Simulation summary

Compound, Symmetry, Theory, Result
Cs8As2Se, Immm, r2SCAN with spin–orbit coupling, valence spin splitting 0.00 meV; valence spin splitting coefficient α 0.00 eV Å; conduction spin splitting 0.00 meV; conduction spin splitting coefficient α 0.00 eV Å
monoclinic MoVGa2O6, No. 15, r2SCAN+U, mean Bader basin volume (Ga) 9.0 Å³; mean Bader basin volume (V) 8.4 Å³; mean Bader basin volume (Mo) 13.1 Å³; mean Bader basin volume (O) 14.0 Å³
rhombohedral GaInCuO4, No. 160, HSE06 hybrid DFT, sizes of the largest moments within atomic spheres (Cu) 0.77 μB
CdZnTeSe, R3m, r2SCAN+rVV10, field gradient Vzz (Te) 1.20 ×10²¹ V/m²; field gradient's asymmetry (Te) 0.00; field gradient Vzz (Se) 0.37 ×10²¹ V/m²; field gradient's asymmetry (Se) 0.00
SrAu4Cd2, I4/mmm, r2SCAN meta-GGA, bulk modulus 87 GPa
monoclinic V2SiTe4, No. 14, r2SCAN+rVV10, electron effective mass 2.10 m_e
Ba4SrSn3O12, Im-3m, r2SCAN meta-GGA, states at the Fermi level per eV per atom of its element (Ba 5d) 0.048; states at the Fermi level per eV per atom of its element (Sr 4d) 0.017; states at the Fermi level per eV per atom of its element (Sn 5s) 0.001; states at the Fermi level per eV per atom of its element (Sn 5p) 0.007; states at the Fermi level per eV per atom of its element (O 2p) 0.84
orthorhombic CdSr6Li2, No. 69, r2SCAN meta-GGA, nearest neighbours (Sr–Cd) 3.54 Å; nearest neighbours (Li–Sr) 3.62 Å
hexagonal Zn3Rh2Ca, No. 191, r2SCAN meta-GGA, field gradient Vzz (Ca) 6.45 ×10²¹ V/m²; field gradient's asymmetry (Ca) 0.00; quadrupole coupling size (Ca) 6.36 MHz; highest NQR line (Ca) 1.36 MHz; field gradient Vzz (Rh) 3.06 ×10²¹ V/m²; field gradient's asymmetry (Rh) 0.00
trigonal CuAg2Br3, No. 156, HSE06 hybrid DFT, calculated least direct gap 1.96 eV; calculated band gap with spin-orbit coupling 1.95 eV
orthorhombic Lu2SrS4, No. 62, r2SCAN meta-GGA, hole mass (along a) 0.42 m_e; hole mass (along c) 1.5 m_e; hole mass (along b) 2.4 m_e
La2Rh2Al, Cmce, r2SCAN meta-GGA, formation energy -0.83 eV/atom
orthorhombic In4Pd4Mg3, No. 71, r2SCAN meta-GGA, reflectance (450 nm) 66 %; reflectance (550 nm) 69 %; reflectance (633 nm) 72 %; reflectance (650 nm) 73 %
Hg3Tl4S2, C2/m, r2SCAN+rVV10, states at the Fermi level per eV per atom of its element (Hg 5d) 0.002; states at the Fermi level per eV per atom of its element (Tl 6s) 0.031; states at the Fermi level per eV per atom of its element (Tl 6p) 0.12; states at the Fermi level per eV per atom of its element (S 3p) 0.089
hexagonal GaCuHf, No. 187, r2SCAN meta-GGA, permittivity at 633 nm (ε1) -1.6; permittivity at 633 nm (ε2) 19
cubic Ga2Ca6N, No. 225, r2SCAN meta-GGA, colour CIELAB (L*) 73; colour CIELAB (a*) 0.00; colour CIELAB (b*) 8; colour CIELAB (C*) 8
monoclinic Zn4PtRh, No. 12, r2SCAN meta-GGA, states at the Fermi level per eV per atom of its element (Rh 4d) 0.40; states at the Fermi level per eV per atom of its element (Pt 5d) 0.14; states at the Fermi level per eV per atom of its element (Zn 3d) 0.008
Ca5TiN4F2, Amm2, r2SCAN meta-GGA, energy above hull 106 meV/atom; cohesive energy 4.97 eV/atom; density 3.04 g/cm³
Ca2ZnGa2, C2/m, r2SCAN meta-GGA, reflectance (450 nm) 51 %; reflectance (550 nm) 56 %; reflectance (633 nm) 58 %; reflectance (650 nm) 58 %
cubic Ni4FeHf, No. 216, r2SCAN with spin–orbit coupling, "orbital moments (spins along a, Hf) -0.014 μB; orbital moments (spins along a, Fe) 0.077 μB; orbital moments (spins along a, Ni) 0.027 μB"
MgMn3Br8, R-3m, r2SCAN+U+rVV10, quadrupole coupling size (Mn) 2.92 MHz; highest NQR line (Mn) 0.864 MHz
C4H14N2O11S2U, C2/c, r2SCAN+rVV10, bulk over shear modulus 2.71; longitudinal sound speed 4.29 km/s; transverse sound speed 2.13 km/s; mean sound speed 2.39 km/s; Debye temperature 340 K; minimum lattice thermal conductivity 1.1 W/(m K)
SrN2, P42/mnm, r2SCAN meta-GGA, mean Bader basin volume (Sr) 17.9 Å³; mean Bader basin volume (N) 16.1 Å³
monoclinic CuCa2P, No. 11, HSE06 hybrid DFT, calculated least direct gap 0.63 eV; calculated band gap with spin-orbit coupling 0.19 eV; calculated least direct gap with spin-orbit coupling 0.63 eV
cubic SnCuPdY, No. 216, r2SCAN meta-GGA, interband ε2 (0.5 eV) 22; interband ε2 (0.75 eV) 13; interband ε2 (1 eV) 11; interband ε2 (1.25 eV) 23; interband ε2 (1.5 eV) 35; interband ε2 (2 eV) 23
orthorhombic Al2GaMg2, No. 65, r2SCAN meta-GGA, permittivity at 633 nm (ε1) -36; permittivity at 633 nm (ε2) 24
Sc3AuGa3, Imm2, r2SCAN meta-GGA, states at the Fermi level per eV per atom of its element (Sc 3d) 0.87; states at the Fermi level per eV per atom of its element (Au 5d) 0.085; states at the Fermi level per eV per atom of its element (Ga 4s) 0.020; states at the Fermi level per eV per atom of its element (Ga 4p) 0.25
tetragonal NiFeHf4, No. 97, r2SCAN meta-GGA, formation energy -0.16 eV/atom
monoclinic fluoroperoxyl, No. 8, HSE06 hybrid DFT, calculated band gap 3.72 eV
Ta2Mo2O11, R-3m, r2SCAN+rVV10, quadrupole coupling size (Mo) 0.798 MHz; highest NQR line (Mo) 0.239 MHz
tetragonal Pd2CaSi2, No. 129, r2SCAN meta-GGA, resistivity times mean free path along worst axis 27.5 ×10⁻¹⁶ Ω m²
Pb4MgTiNb2O12, Pmm2, r2SCAN shifted to the HSE06 gap, refractive index at 589 nm (along a) 2.50; refractive index at 589 nm (along b) 2.48; refractive index at 589 nm (along c) 2.43